Calculated properties

crystal  space group  case  method  remark  net spin moment [μ_B/atom]  expt.
Fe2 Si1  P-3m1, No. 164  under biaxial strain of +0.5% in the (0001) plane  DFT-LDA  -  0.63  -
Co4Rh  I4/m  -  HSE06 hybrid DFT  -  1.76  -
Cl3 Co1 Tl1  P6_3/mmc, No. 194  -2.4% biaxial (10-10) strain at constant perpendicular cell length  HSE06 hybrid DFT  -  0.60  -
Rb2VF4  I4/mmm  -  HISS  -  0.00  -
Al1 Pt2 V1  Fm-3m, No. 225  -  HSE06 hybrid DFT  -  0.57  -
Fe4 W1  Fmmm, No. 69  -  r2SCAN+rVV10  -  1.80  -
VSn2S5Se  P3m1  on the lattice of ZrSn2S5Se  BEEF-vdW  doubtful: it relaxed to a cell whose proportions differ from the given one's by over 8%  0.11  -
ilmenite-type MnNiO3  -  under biaxial strain of -2% in the (0001) plane  MGGAC  -  0.20  unstrained MnNiO3 (R-3): saturation moment per atom = 0.152 μB (0 K)
Cu1 Ni1  Pmma, No. 51  lattice fixed to that of PtCu  mBEEF  -  0.34  -
Fe9 Ge1  C2/m, No. 12  pressure: 20 GPa  HSE06 hybrid DFT  -  2.42  -
Ca1 F1 O4 Ru1  C2/m, No. 12  -  HISS  -  0.14  -
Co2TiAl  P4/mmm  -  r2SCAN meta-GGA  -  0.25  Co2TiAl (L2_1, Fm-3m): saturation moment per atom = 0.175 μB
TiFeCuIn  F-43m  -  OFR2  not the ground state  0.36  -
Co8 Lu1 Yb3  P-4m2, No. 115  -  optB88-vdW  4f moments left out  0.49  -
Co3Cu  I4/mmm  -  TM  -  1.33  -
C3 Mn8 N1  C2/m, No. 12  -  HSE06 hybrid DFT  doubtful  2.08  -